Computed values

t-Hf₀.₅Zr₀.₅O₂ (112) slab in vacuum (P42/nmc, 8 cation layers), orientation referred to a 3.6 Å × 3.6 Å × 5.2 Å cell, cation planes alternately Hf and Zr, 3 surface O replaced 1:1 with NH per 37 Å² on each face by r2SCAN on r2SCAN+rVV10 geometries (remark: not checked against measurements; it may have no barrier to the lower form; only metastable) => specific surface energy (mean of both faces, relative to the crystal and free NH3 and H2O at 0 K) 2.88 J/m^2, formation energy relative to bulk monoclinic P21/c and gas-phase NH₃ and H₂O at 0 K 938.2 meV per cation
unsupported (100) nanosheet comprising 4 cationic layers of orthorhombic Pbcn-HfO₂, clean slab, indexed to a 4.9 × 5.7 × 5.2 Å bulk cell by LDA on r2SCAN+rVV10 geometries (remark: not checked against measurements; it may have no barrier to the lower form; only metastable) => specific surface energy (mean of both faces) 2.12 J/m^2, energy difference E − E_m (m: bulk monoclinic P21/c phase) 1169.0 meV per cation, absolute value of the vacuum-level discontinuity across the film 0.00 eV
unsupported (101) slab of rutile TiO₂ (space group P42/mnm) containing 6 cation layers, p(2×1), both faces with 1 O replaced by 2 Cl apiece, per 50 Å² cell by PBEsol on r2SCAN+rVV10 geometries (remark: not checked against measurements) => specific surface energy (mean of both faces, relative to the crystal and free HCl and H2O at 0 K) 0.69 J/m^2, reaction energy relative to the bare film per O replaced by 2 Cl, consuming HCl and releasing H₂O (negative if favorable) -1.360 eV, absolute value of the vacuum-level discontinuity across the film 0.02 eV